DFT results

* Ag2CdSnTe4 (I-42m), (001) surface: r2SCAN+rVV10 ionization potential 5.2 eV
* GaLiPo₂(110) slab (I4̄2d): r2SCAN+rVV10 ionization potential 5.4 eV
* Mg3HgO4 (Pmn21), (010) surface: r2SCAN ionization potential 6.1 eV
* OsSbTe(100) slab (P2₁/c): r2SCAN+rVV10 ionization potential 5.0 eV
* K₃O₈Ta(101) slab (I4̄2m): r2SCAN ionization potential 4.2 eV
* BNa₃P₂(110) slab (P2₁/c): r2SCAN ionization potential 3.9 eV
* PrZnSbO (P4/nmm), (102) surface: r2SCAN+rVV10 (remark: 4f levels left out) ionization potential 3.6 eV
* Ra2La2O5 (Cmce), (100) surface: r2SCAN ionization potential 2.4 eV
* Ca₂LaO₆Ru(010) slab (Pc): r2SCAN ionization potential 5.4 eV
* orthorhombic GaLiS₂(010) slab: r2SCAN ionization potential 6.6 eV
* BiSb7Te12 (C2/m), (001) surface: r2SCAN+rVV10 ionization potential 5.2 eV
* La₂Se₅Th(001) slab (Pnma): r2SCAN ionization potential 5.9 eV